Calculated properties

Within DFT-r2SCAN, an O atom (bonded to 2 Ga and 1 Zn; 3.46 Å from the defect) at interstitial H (charge -1; as H on metal; nearest metals Zn at 1.7 Å, Zn at 1.7 Å, Ga at 3.1 Å, Ga at 3.2 Å and Ga at 3.4 Å) in a-Ga-Zn-O (cation ratio Ga:Zn = 1:1) (remark: such values missed their lab check; a learned potential made the glass; usually not the lowest form at this charge; the sign means little, as η is near 1) is found to have a nuclear quadrupole coupling constant C_Q of ¹⁷O of 4.44 MHz and a η (EFG) of 0.98.
An O atom (bonded to 1 In, 1 Ga and 1 Zn; 3.71 Å from the defect) at an O vacancy holding one H (charge -1; as H on metal; the missing O was bonded to 1 In, 1 Ga and 1 Zn; nearest metals Ga at 1.7 Å, In at 2.0 Å, Zn at 2.2 Å, Ga at 3.2 Å and Ga at 3.7 Å) in amorphous indium gallium zinc oxide with an atomic ratio of In:Ga:Zn = 1:4:1 was studied in LAK on r²SCAN geometries (remark: such values missed their lab check; a learned potential made the glass; metals trap two of the electrons, and in HSE06 such forms are almost never as stable as charge +1), where its nuclear quadrupole coupling constant C_Q of ¹⁷O equals 4.07 MHz.
An O atom (bonded to 1 In, 1 Ga and 2 Zn; 2.98 Å from the defect) at an O vacancy (charge 0; the missing O was bonded to 4 Zn; nearest metals Zn at 1.6 Å, Zn at 1.6 Å, Zn at 1.7 Å, Zn at 2.1 Å and Ga at 3.5 Å) in amorphous In-Ga-Zn oxide (In:Ga:Zn = 5:1:6) was studied in LAK on r²SCAN geometries (remark: such values missed their lab check; a learned potential made the glass), where its nuclear quadrupole coupling constant C_Q of ¹⁷O equals 1.99 MHz.
An O atom (bonded to 4 Zn; 3.48 Å from the defect) at interstitial H (charge +1; as a hydroxyl; nearest metals Zn at 2.4 Å, Zn at 2.5 Å, Zn at 2.6 Å, Ga at 2.9 Å and Zn at 3.2 Å) in amorphous indium gallium zinc oxide with an atomic ratio of In:Ga:Zn = 2:1:3 was studied in DFT-r2SCAN (remark: such values missed their lab check; a learned potential made the glass; includes a lasting rearrangement of the glass), where its nuclear quadrupole coupling constant C_Q of ¹⁷O equals 2.62 MHz and its η (EFG) equals 0.38.
Within HSE06 on r²SCAN geometries, an O atom (bonded to 1 In and 3 Zn at 1.96 to 2.18 Å) in a-In-Zn-O (cation ratio In:Zn = 1:2) (pristine, quenched model 5) (remark: such values missed their lab check; a learned potential made the glass) is found to have a nuclear quadrupole coupling constant C_Q of ¹⁷O of 3.21 MHz.
Within DFT-r2SCAN, an O atom (bonded to 3 In; 3.74 Å from the defect) at an O vacancy (charge +2; the missing O was bonded to 1 In and 2 Zn; nearest metals Zn at 2.0 Å, Zn at 2.1 Å, In at 2.3 Å, Zn at 3.2 Å and In at 3.6 Å) in a-In-Zn-O (cation ratio In:Zn = 5:1) (remark: such values missed their lab check; a learned potential made the glass) is found to have a nuclear quadrupole coupling constant C_Q of ¹⁷O of 4.31 MHz and a η (EFG) of 0.53.
An O atom (bonded to 1 In and 2 Zn at 1.88 to 2.10 Å) in amorphous In-Zn oxide (In:Zn = 1:3) (defect-free, quenched sample 6) was studied in HSE06 on r²SCAN geometries (remark: such values missed their lab check; a learned potential made the glass), where its nuclear quadrupole coupling constant C_Q of ¹⁷O equals 2.98 MHz.
Within DFT-r2SCAN, an O atom (bonded to 1 In and 2 Ga at 1.84 to 2.17 Å) in a-In-Ga-O (cation ratio In:Ga = 2:1) (pristine, quenched model 7) (remark: such values missed their lab check; a learned potential made the glass) is found to have a nuclear quadrupole coupling constant C_Q of ¹⁷O of 4.56 MHz and a η (EFG) of 0.62.
Within HSE06 on r²SCAN geometries, an O atom (bonded to 1 In and 2 Ga; 2.35 Å from the defect) at an O vacancy holding two H (charge +2; as one H on metal and a hydroxyl; the missing O was bonded to 2 In and 2 Ga; nearest metals Ga at 1.8 Å, In at 2.4 Å, Ga at 2.4 Å, In at 2.4 Å and Ga at 3.4 Å) in amorphous In-Ga oxide (In:Ga = 3:1) (remark: such values missed their lab check; a learned potential made the glass; the sign means little, as η is near 1) is found to have a nuclear quadrupole coupling constant C_Q of ¹⁷O of -6.05 MHz.
Within LAK on r²SCAN geometries, an O atom (bonded to 4 Zn; 2.99 Å from the defect) at an O vacancy (charge +2; the missing O was bonded to 1 In, 1 Ga and 2 Zn; nearest metals Zn at 2.6 Å, In at 2.6 Å, Ga at 2.7 Å, Zn at 2.8 Å and Ga at 3.2 Å) in amorphous indium gallium zinc oxide with an atomic ratio of In:Ga:Zn = 1:1:4 (remark: such values missed their lab check; a learned potential made the glass) is found to have a nuclear quadrupole coupling constant C_Q of ¹⁷O of 1.75 MHz.
An O atom (bonded to 4 Ga; 2.98 Å from the defect) at interstitial H (charge -1; as H on metal; nearest metals Ga at 1.5 Å, Ga at 2.6 Å, Ga at 2.6 Å, Ga at 2.7 Å and Ga at 3.4 Å) in glassy Ga2O3 was studied in HSE06 on r²SCAN geometries (remark: such values missed their lab check; a learned potential made the glass; usually not the lowest form at this charge), where its nuclear quadrupole coupling constant C_Q of ¹⁷O equals -2.44 MHz.
An O atom (bonded to 3 In; 1.89 Å from the defect) at interstitial H (charge +1; as a hydroxyl; nearest metals In at 2.5 Å, Zn at 2.5 Å, In at 2.6 Å, In at 2.8 Å and In at 3.0 Å) in amorphous indium gallium zinc oxide with an atomic ratio of In:Ga:Zn = 4:1:1 was studied in DFT-r2SCAN (remark: such values missed their lab check; a learned potential made the glass), where its nuclear quadrupole coupling constant C_Q of ¹⁷O equals 3.19 MHz and its η (EFG) equals 0.47.
An O atom (bonded to 1 In and 2 Ga; 3.01 Å from the defect) at interstitial H (charge -1; as H on metal; nearest metals Ga at 1.6 Å, Ga at 1.9 Å, Ga at 2.6 Å, Ga at 2.9 Å and Ga at 3.0 Å) in amorphous In-Ga oxide (In:Ga = 1:5) was studied in LAK on r²SCAN geometries (remark: such values missed their lab check; a learned potential made the glass; usually not the lowest form at this charge), where its nuclear quadrupole coupling constant C_Q of ¹⁷O equals 5.83 MHz.
An O atom (bonded to 1 In, 2 Ga and 1 Zn at 1.90 to 2.39 Å) in amorphous indium gallium zinc oxide with an atomic ratio of In:Ga:Zn = 1:2:1 (pristine, quenched model 6) was studied in HSE06 on r²SCAN geometries (remark: such values missed their lab check; a learned potential made the glass), where its nuclear quadrupole coupling constant C_Q of ¹⁷O equals 2.67 MHz.
Within LAK on r²SCAN geometries, an O atom (bonded to 1 Ga and 3 Zn; 3.16 Å from the defect) at an O vacancy holding two H (charge 0; as two H on metals; the missing O was bonded to 4 Zn; nearest metals Zn at 1.6 Å, Zn at 1.8 Å, Zn at 2.3 Å, Zn at 2.6 Å and Zn at 3.4 Å) in a-Ga-Zn-O (cation ratio Ga:Zn = 1:2) (remark: such values missed their lab check; a learned potential made the glass) is found to have a nuclear quadrupole coupling constant C_Q of ¹⁷O of 3.12 MHz.
Within HSE06 on r²SCAN geometries, an O atom (bonded to 2 Ga and 1 Zn; 2.85 Å from the defect) at an O vacancy holding one H (charge +1; as H on metal; the missing O was bonded to 3 Ga; nearest metals Ga at 1.9 Å, Ga at 2.0 Å, Ga at 2.1 Å, Ga at 3.0 Å and Ga at 3.5 Å) in amorphous Ga-Zn oxide (Ga:Zn = 5:1) (remark: such values missed their lab check; a learned potential made the glass) is found to have a nuclear quadrupole coupling constant C_Q of ¹⁷O of 5.60 MHz.